Calculated properties

a 5-atom Ni cluster on graphene, lowest heaped or upright form
functional: r2SCAN+rVV10
shortest Ni-Ni internuclear distance in the cluster: 2.20 Å
d_min(C_surf): 2.03 Å
Σq_Bader over the cluster atoms: 0.89 e
cluster net spin magnetic moment from Hirshfeld analysis: 2.4 μB
cluster–support adhesion energy, E_adh (gas-phase cluster fixed in the adsorbed geometry as reference, positive for binding): 1.76 eV

5-atom nickel cluster on the bare (001) face of β-Mo₂N, minimum-energy piled-up or vertical arrangement
functional: DFT-PBEsol
shortest Ni-Ni internuclear distance in the cluster: 2.26 Å
d_min(N_surf): 1.85 Å
Σq_Bader over the cluster atoms: -0.59 e
cluster net spin magnetic moment from Hirshfeld analysis: 0.8 μB
cluster–support adhesion energy, E_adh (gas-phase cluster fixed in the adsorbed geometry as reference, positive for binding): 11.53 eV